formula; symmetry; system; functional; surface energy γ [J m-2]
(100) Bi1 Nb1 Te4 surface; No. 31; 7.6 Å slab; PET-OMAD-S (machine-learned potential); 0.3